Calculated properties

Task: estimate the r²SCAN result for a neutral Al vacancy defect (Vac_{Al}) (site 1 of 3) in tetragonal Ca2Pt3CuAl4 (P-4m2, No. 115) (supercell size: 30 atoms, reference: pure elements).
Answer: defect formation energy 2.3 eV

Task: estimate the HISS result for monoclinic ZrTa5Ru6(001) (P2/m, No. 10) (13.6 Å thin film) (remark: doubtful: it includes the strain energy of another functional's geometry).
Answer: surface energy 2.5 J/m²